Calculated properties

single Ru adatom at a triangular-microfacet step edge (B step) on the (111) face of Cu by transition-state theory on RPBE with r²SCAN+rVV10's prefactor (remark: the same calculation in r2SCAN+rVV10 missed its lab check on barriers; the adatom is metastable, as it's lower once it enters or rearranges the surface) → step-down hop rate per path at 25 °C 0.33 s⁻¹, step-down hop rate per path at 100 °C 120 s⁻¹, step-down hop rate per path at 250 °C 100000 s⁻¹, step-down hop rate per path at 400 °C 4.3e+06 s⁻¹
single Rh adatom at a triangular-microfacet step edge (B step) on the (0001) face of Ru by transition-state theory on PBEsol (remark: the same calculation in r2SCAN+rVV10 missed its lab check on barriers) → step-down hop rate per path at 25 °C 3800 s⁻¹, step-down hop rate per path at 100 °C 210000 s⁻¹, step-down hop rate per path at 250 °C 2.1e+07 s⁻¹, step-down hop rate per path at 400 °C 2.6e+08 s⁻¹
single Ir adatom at an Si-substituted B-type step of Ir(111), with every second edge atom replaced by Si by transition-state theory on r²SCAN+rVV10 (remark: this method missed its lab check on barriers; the adatom is metastable, as it's lower once it enters or rearranges the surface; the program warned about an electronic state; the added element's arrangement is assumed) → step-down hop rate per path at 25 °C 76 s⁻¹, step-down hop rate per path at 100 °C 9600 s⁻¹, step-down hop rate per path at 250 °C 2.4e+06 s⁻¹, step-down hop rate per path at 400 °C 5.2e+07 s⁻¹
lone Mo adatom at a square-microfaceted A step on Co(0001) by transition-state theory on r²SCAN+rVV10 with RPBE's prefactor (remark: this method missed its lab check on barriers; functionals disagree on its spin) → step-down hop rate per path at 25 °C 1300 s⁻¹, step-down hop rate per path at 100 °C 110000 s⁻¹, step-down hop rate per path at 250 °C 1.6e+07 s⁻¹, step-down hop rate per path at 400 °C 2.7e+08 s⁻¹
single Mo adatom at a close-packed step on Mo(110) with Cu in every other edge site by transition-state theory on PBEsol with r²SCAN+rVV10's prefactor (remark: the same calculation in r2SCAN+rVV10 missed its lab check on barriers; the adatom is metastable, as it's lower once it enters or rearranges the surface; the added element's arrangement is assumed) → step-down hop rate per path at 25 °C 5.3e-21 s⁻¹, step-down hop rate per path at 100 °C 2.1e-14 s⁻¹, step-down hop rate per path at 250 °C 7.3e-07 s⁻¹, step-down hop rate per path at 400 °C 0.011 s⁻¹